L10 VRh was studied in r2SCAN meta-GGA, where its shear elastic modulus equals 99 GPa and its elastic modulus (E) equals 264 GPa. Within r2SCAN+rVV10, Au$_{3}$IrOF$_{4}$ (P1) is found to have a ΔE$_{f}$ of -0.95 eV/atom. Within r2SCAN meta-GGA, Pt4Ge (P-421c) is found to have a density ρ of 18.10 g/cm^3, an energy relative to competing phases of 101 meV/atom, an E$_{coh}$ of 5.48 eV/atom and a density of states at the Fermi energy of 0.48 per eV per atom. Within r2SCAN meta-GGA, STAS (Sr$_{3}$Al$_{3}$TaSi$_{2}$O$_{14}$) is found to have a density ρ of 4.55 g/cm^3, an energy relative to competing phases of -12 meV/atom and an E$_{coh}$ of 6.49 eV/atom. Within r2SCAN+rVV10, CuTaF$_{8}$ (Cmcm) is found to have a ΔE$_{f}$ of -2.74 eV/atom. Ba$_{2}$MoSnAs$_{4}$ (P$\bar{1}$) was studied in r2SCAN meta-GGA, where its ΔE$_{f}$ equals -0.62 eV/atom. Within r2SCAN meta-GGA, Ca2RuIn (Immm) is found to have a density ρ of 4.24 g/cm^3, an energy relative to competing phases of 311 meV/atom, an E$_{coh}$ of 3.25 eV/atom and a density of states at the Fermi energy of 0.56 per eV per atom. Within r2SCAN meta-GGA, Ti$_{3}$Cr$_{2}$Ga$_{3}$O (P6$_{3}$/mcm) is found to have a shear elastic modulus of 111 GPa and an elastic modulus (E) of 261 GPa. Within r2SCAN meta-GGA, Hf$_{5}$Nb$_{3}$ (Pmma) is found to have a ΔE$_{f}$ of 0.04 eV/atom. Ge$_{2}$S$_{3}$F$_{2}$ (R3c) was studied in r2SCAN+rVV10, where its volume per atom equals 23.0 Å3/atom. Within r2SCAN+rVV10, TiCu$_{4}$As$_{2}$P$_{2}$ (R$\bar{3}$m) is found to have a density ρ of 6.07 g/cm^3, an energy relative to competing phases of 39 meV/atom, an E$_{coh}$ of 4.15 eV/atom and a density of states at the Fermi energy of 0.25 per eV per atom. Ni3GaP3 (P63/mmc) was studied in r2SCAN+rVV10, where its ΔE$_{f}$ equals -0.21 eV/atom.